Computed values

Calculations on stannite copper zinc germanium sulfide [I-42m] with LAK yield a calculated minimum direct energy gap of 0.888 eV. Experiment gives it a band gap of 2.25 eV (stannite, 300 K, direct).
Calculations on Re3ZrS5Te3 [P3m1] with rev-vdW-DF2 yield a V/N of 20.9 Å³/atom.
With r2SCANh, we obtain for ordered Mg0.5Cd0.5Se [I-42d] (constrained to the MgHgSe2 lattice) a calculated bandgap energy of 2.65 eV.
Calculations on inverse perovskite InLa3N with WC+SOC yield a calculated bandgap energy of 0.00 eV.
Calculations on Ti2CSb [P63/mmc] with OFR2 yield a density of states within about 0.2 eV of the Fermi energy of 0.681 states/eV per atom.
With HSE06+D3, we obtain for C28H18N6 [P-1] a calculated bandgap energy of 0.62 eV.
Calculations on ordered CaIn3Si0.5Ge0.5 [Amm2] with DFT-LDA yield a V/N of 25.2 Å³/atom.
Calculations on PtRu5W2 [Amm2] with DFT-LDA yield a density of states within about 0.2 eV of the Fermi energy of 0.646 states/eV per atom.